DFT results

Task: estimate the RPBE//rev-vdW-DF2 result for the breakup of surface-bound CH3C into adsorbed CH3 and a C adatom on the Si-terminated (011) face of IrSi (unit cell edges b < a < c) (remark: not checked against measurements).
Answer: reaction energy (each species adsorbed separately) 0.50 eV

Q: What does RPBE//rev-vdW-DF2 give for CHC on the Co/Si-terminated CoSi(100) surface at an initial Si adatom coverage of 15.4 nm⁻² (surface cell area 1.17 nm²) (remark: the same calculation in rev-vdW-DF2 missed its lab check on clean surfaces; the surface itself rearranges)?
A: The formation energy (against CH4(g) and H2(g)) is 3.37 eV and the change in adsorption energy from the clean surface (positive if weaker) is -0.40 eV.

Task: estimate the harmonic transition-state theory on optB88-vdW//rev-vdW-DF2 result for the reaction Ir(CH2CHCHCH2)(Cp)* + O* → Ir(CH2CHCHCH2)* + cyclo[CH(O)CHCHCHCH]* on Ir(211) (remark: the same calculation in rev-vdW-DF2 missed its lab check on barriers; the barrier may be far too high, as the path may not begin at the reactant's lowest pose; DFT didn't follow the whole path).
Answer: log10 of the forward rate constant in s⁻¹ (200 °C, per site at unit coverages) -25.3, log10 of the forward rate constant in s⁻¹ (300 °C, per site at unit coverages) -18.6, log10 of the forward rate constant in s⁻¹ (400 °C, per site at unit coverages) -14.0 and log10 of the backward rate constant in s⁻¹ (300 °C, per site at unit coverages) -26.4

Q: What does HSE06 give for an O vacancy near the interface of monoclinic HfO2(001) on amorphous SiO2 (3.4 Å from interface 1 in a-SiO2, coordinated by 2 Si) (remark: one site in one model; shallow levels aren't counted)?
A: The stable charge with the Fermi level at the VBM of monoclinic HfO2 is 2 e and the stable charge with the Fermi level at the CBM of monoclinic HfO2 is 0.00 e.

Task: estimate the r²SCAN+rVV10 result for the reaction SiMe2(NMe2)2 → SiMe2(NMe2)* + NMe2* (SiMe2(NMe2)2 = bis(dimethylamino)dimethylsilane) on hydroxylated monoclinic ZrO2(-111), with 4.5 bridging OH per nm² (1.33 nm² cell) (remark: not checked against measurements).
Answer: reaction energy (from the separated reactants to the adsorbed products, with the surface annealed) -1.20 eV

Q: What does ωB97X-D3(BJ) give for the gas-phase abstraction Ir(MeCp)(cod) + OH → Ir(cyclo[CH2CH2CHCHCH2CHCHCH])(MeCp) + H2O (cod: 1,5-cyclooctadiene)?
A: The activation entropy at 298 K and 1 bar (from separated reactants, doublet path) is -148.1 J/(mol K) and the zero-point contribution to the activation enthalpy (from separated reactants, doublet path) is -0.8 kJ/mol.

Q: What does r²SCAN+rVV10 give for the etch step *WCl + *Cl → WCl2(g) (the W is an adatom, and takes Cl from the terrace) on (110) surface of tungsten carrying 0.9 Cl per nm² on the terrace (1.13 nm² surface cell) (remark: the open-shell product is less sure)?
A: The zero-point correction to the reaction energy (to the separated products) is -0.04 eV.

Task: estimate the transition-state theory on r²SCAN+rVV10 result for triethylaluminium adsorbed on amorphous SiO2 with 4.1 OH per nm² (1.45 nm² cell, gas at 10 Pa) (remark: not checked against measurements; one patch of a glass that a learned potential made; the slab has a lower form).
Answer: log10 of the equilibrium fractional coverage by the intact molecule, ignoring reactions (250 °C) -4.3

Q: What does rev-vdW-DF2 give for Se-site C in free-standing InSe single layer?
A: The most stable charge with Fermi level in mid gap is 0.00 e.

Task: estimate the harmonic transition-state theory on r²SCAN+rVV10//rev-vdW-DF2 result for the reaction Ti(N(CH3)2)2(NH3)* → Ti(HN(CH3)2)(N(CH3)2)(NH2)* on N/Ti-terminated TiN(100) (remark: the same calculation in rev-vdW-DF2 missed its lab check on barriers).
Answer: log10 of the forward rate constant in s⁻¹ (200 °C) 4.0, log10 of the forward rate constant in s⁻¹ (300 °C) 5.7, log10 of the forward rate constant in s⁻¹ (400 °C) 6.8 and log10 of the backward rate constant in s⁻¹ (300 °C) 5.7

Task: estimate the r²SCAN molecular dynamics result for a primary knock-on carbon atom in silicon carbide in No. 216 (E_PKA = 24.8 eV, one run, T = 0 K, 184 atoms, CN = 4 (Si), initial velocity ≈3° off [110] and 33° off the PKA→bonded neighbor vector, impact parameter b = 0.2 Å to C 3.1 Å ahead).
Answer: potential energy over the perfect crystal's (at 269.81 fs) 14.84 eV

Q: What does PBE0-D3(BJ) give for the gas-phase reaction LuH3 → LuH2 + H?
A: The Lu-H distance to the leaving ligand in the reactant is 1.938 Å, the total Wiberg-Mayer bond order to the leaving ligand is 0.80, the relaxed force constant of the bond that breaks is 130 N/m, the Bader charge on the leaving ligand in the reactant is -0.66 e and the electronic dissociation energy to unrelaxed fragments is 294 kJ/mol.

Q: What does r²SCAN+rVV10 give for the reaction Si-CH3 + H2O → Si-OH + CH4 of one molecule with one Si-CH3 bond in methyl-terminated OSG (SiCOH) with Me/Si = 1.0 (Si22C22O33H66 cell) (one representative 1.84 Å Si–C bond, first shell of attacked Si: 3 O + 1 C, of leaving C: 3 H + 1 Si at 109°, 112° and 112° from the bond, values at the reaction saddle point) (remark: the glass is a bond-switching model)?
A: The Bader charge of the attacked Si is 3.20 e, the Bader charge of the leaving C is -0.59 e, the Bader charge of the molecule's O is -1.38 e and the Bader charge of the transferred H is 0.45 e.

Task: estimate the r²SCAN+rVV10 result for the reaction [CH3S]* + Ru(EtCp)2 → EtCp* + [CH3S]Ru(EtCp)* (Ru(EtCp)2 = bis(ethylcyclopentadienyl)ruthenium) at a full inhibitor layer of methanethiol (bound by MeSH → CH3S* + ½ H2; 6.1 per nm²) on bare Cu(111) (1.48 nm² cell) (remark: not checked against measurements; a product has no bond to the surface, and might desorb; the separated products may be too high).
Answer: reaction energy (from the separated reactants to the separated products) 3.47 eV

Q: What does r²SCAN+SOC give for L10 IrNb (DFT-r2SCAN optimised crystal structure) (remark: the lattice has imaginary phonons at 295 K in one or more functionals)?
A: The mean Fermi velocity is 7.16 ×10⁵ m/s.

Q: What does HSE06 ΔSCF on r²SCAN+rVV10 geometries give for a surface Al atom (bonded to 4 O, and to F of the adsorbate; 1.5 Å below the adsorbate-free surface's top heavy atom) beside reacted SF4 (split into F2OS (with O from the slab, with no bond to the surface), HF (with H from the slab, with no bond to the surface) and F (on Al)) on am-Al2O3 with a surface OH concentration of 7.2 per nm² (at a coverage of 0.90/nm²) (remark: its lab check passed, but had no case like this; one small patch, and a learned potential made the glass; the surface is metastable, as it has a lower form; other products may be lower)?
A: The core-level Al 2p3/2 binding-energy shift (relative to the substrate's own line) is 0.67 eV.

Task: estimate the ωB97M-V//ωB97X-D3(BJ) result for the gas-phase dissociative electron attachment e⁻ + BCl2(OEt) → BCl2 + OEt⁻ (remark: not checked against measurements).
Answer: thermochemical threshold energy at 0 K 4.30 eV

Q: What does PBEsol give for polar orthorhombic (Pca21) ZrO2 with Sb on 12.5% of the cation sites and compensating vacancies on 3.12% of the O sites (0 GPa, one Zr28Sb4O62 quasirandom supercell, spatially uniform +P to −P switching, cross-plane oxygen motion through Pbcm) (remark: not checked against measurements)?
A: The switching barrier is 155.0 meV per formula unit, the energy of the reversed state relative to the start, with the dopants left in place is 27.6 meV per formula unit and the spontaneous polarization (half the charge switched along c) is 74.3 μC/cm².

Task: estimate the HSE06 on r²SCAN geometries result for a Zn atom (neighbours O at 1.87, 1.94 and 1.95 Å; nearest metal Ga at 2.74 Å; 2.77 Å from the defect) at interstitial H (charge 0; as a hydroxyl; nearest metals Ga at 2.4 Å, Zn at 2.5 Å, Ga at 2.6 Å, Zn at 2.7 Å and Zn at 2.8 Å) in non-crystalline Ga-Zn oxide of metal composition Ga:Zn = 1:2 (remark: not checked against measurements; a learned potential made the glass; the isotropic part lacks core polarization; this form is never the stable one in HSE06).
Answer: isotropic ⁶⁷Zn hyperfine coupling 80.3 MHz, principal ⁶⁷Zn hyperfine value (smallest in size) 70.7 MHz, principal ⁶⁷Zn hyperfine value (middle in size) 75.4 MHz and principal ⁶⁷Zn hyperfine value (largest in size) 94.7 MHz

Task: estimate the ωB97X-D3(BJ) result for gaseous C2HF5⁺ (doublet, cation of: pentafluoroethane).
Answer: zero-point energy 0.987 eV, lowest harmonic wavenumber 44 cm-1 and highest harmonic wavenumber 3113 cm-1

Q: What does r²SCAN+rVV10 give for a free-standing Hf0.5Zr0.5O2 slab (parent phase: polar orthorhombic Pca21, orientation: (101), cation layers: 8) (polarization along c, alternating Hf and Zr planes, 3 O per 37 Å² cell on each surface replaced by 2 F each) (remark: not checked against measurements)?
A: The mean bond length of F bound to 2 cations (inside the film) is 2.17 Å, the mean Bader charge of F bound to 2 cations (inside the film) is -0.80 e, the mean bond length of F bound to 3 cations (inside the film) is 2.30 Å and the mean Bader charge of F bound to 3 cations (inside the film) is -0.81 e.

Task: estimate the TASK result for fluorite-type cobalt disilicide in No. 225 (remark: not checked against measurements).
Answer: ballistic conductance per area (across the (001) plane) 0.786 ×10¹⁵ S/m², ballistic conductance per area (across the (110) plane) 0.797 ×10¹⁵ S/m², ballistic conductance per area (across the (111) plane) 0.822 ×10¹⁵ S/m² and ballistic conductance per area (mean over all planes) 0.801 ×10¹⁵ S/m²

Q: What does r²SCAN+rVV10 give for bare 2×2-reconstructed Si(111) containing adatoms and rest atoms, following hydrogen adsorption to 11.7 × 10¹⁴ cm⁻² (1.53 nm² surface cell) (remark: a rebuilt layer, which a real surface needn't reach)?
A: The mean Bader charge (added H bonded to 1 Si) is -0.67 e and the mean H-Si bond length (added H bonded to 1 Si) is 1.491 Å.

Task: estimate the r2SCAN result for V_La-mediated Zn_La diffusion in hexagonal lanthanum oxide (path: the lowest for long-range travel within one plane, charge -4) (remark: the pair may not be bound; a rival form or path lies close; not checked against measurements).
Answer: migration volume (positive if pressure raises the barrier) 5.5 Å³, slope of the migration barrier with tensile biaxial strain in the (001) plane 110 meV/%, slope of the migration barrier with tensile strain under uniaxial stress along [100] (minimum over orientations) -12 meV/% and slope of the migration barrier with tensile strain under uniaxial stress along [100] (maximum over orientations) 54 meV/%

Task: estimate the a mean-field microkinetic model on rev-vdW-DF2 (worse than guessing on published processes) result for thermal ALD of Mo on Mo(110) using MoCl4 and Si2H6 (doses: 10 Pa for 2 s then 100 Pa for 10 s, with 5 s purges) (remark: this model missed its lab check; some by-products' volatility is assumed; rests on which adsorbates are assumed to crowd each other; the precursor may go on decomposing, so the real window may end far lower; the film may be impure).
Answer: lowest temperature of the ALD window (scanned from 50 to 400 °C) 400 °C and highest temperature of the ALD window (scanned from 50 to 400 °C) 400 °C

Q: What does HSE06-D3(BJ)//r²SCAN+rVV10 give for the reaction HfCl4 → HfCl3* + Cl* (dissociative adsorption) on monolayer h-BN (1.35 nm² supercell)?
A: The computed gap of the thin slab with its surface states (before the step) is 6.08 eV, the highest occupied level of the slab (before the step, relative to vacuum) is -7.00 eV, the lowest unoccupied level of the slab (before the step, relative to vacuum) is -0.92 eV and the computed gap of the thin slab with its surface states (with the products adsorbed) is 3.24 eV.

Task: estimate the RPBE//r²SCAN+rVV10 result for the reaction O(g) → O(surface) on O adsorbed on clean Al(110), coverage 6.7 nm⁻² (0.90 nm² surface cell) (remark: r2SCAN+rVV10 missed its lab check; a rebuilt layer, which a real surface needn't reach).
Answer: mean reaction energy (from zero up to this coverage) -6.98 eV

Task: estimate the r²SCAN with half a core hole result for an O atom (neighbours Zn at 1.91 Å (which has 4 O), In at 2.14 Å (6 O), In at 2.18 Å (5 O), In at 2.25 Å (6 O)) in amorphous In-Ga-Zn oxide (In:Ga:Zn = 2:2:1) (defect-free, quenched sample 1, 1 eV broadening, energy scale calibrated to ZnO's measured peak) (remark: not checked against measurements; a learned potential made the glass).
Answer: peak cross-section of the O K-edge absorption (1st of 3 peaks) 0.82 Mb, peak cross-section of the O K-edge absorption (2nd of 3 peaks) 1.15 Mb and peak cross-section of the O K-edge absorption (3rd of 3 peaks) 0.47 Mb

Task: estimate the B2GP-PLYP-D3(BJ)//ωB97X-D3(BJ) result for the gas-phase dissociation AlCl2(NMe3) → AlCl2 + NMe3 (remark: not checked against measurements).
Answer: bond dissociation energy at 0 K 1.43 eV

Q: What does PBE0-D3(BJ)//ωB97X-D3(BJ) give for the gas-phase ion-pair formation e⁻ + SiH2(py) → SiH2⁻ + pyridine⁺ + e⁻ (py: pyridine) (remark: not checked against measurements)?
A: The thermochemical threshold energy at 0 K is 9.15 eV.

Task: estimate the ωB97M(2)//PBE0-D3(BJ) result for the gas-phase reaction BCl2(NEtMe) → BCl(NEtMe) + Cl (remark: not checked against measurements).
Answer: bond dissociation enthalpy at 298 K 504.7 kJ/mol

Q: What does r2SCAN give for an O atom (bonded to 3 In and 1 Zn; 3.32 Å from the defect) at an O vacancy holding one H (charge +1; as H on metal; the missing O was bonded to 2 In and 1 Zn; nearest metals Zn at 2.1 Å, In at 2.1 Å, In at 2.1 Å, Ga at 3.0 Å and Zn at 3.5 Å) in non-crystalline InGaZnO4 formed by cooling at 3 kelvin per picosecond (remark: not checked against measurements; a learned potential made the glass; without the cell's charged background, about 0.2 eV higher per unit of positive charge; with the core hole its sign may differ)?
A: The initial-state O 1s binding-energy shift (relative to its element's mean in the defect-free film) is -0.24 eV and the initial-state O 1s binding-energy shift (relative to the same atom without the defect) is 0.09 eV.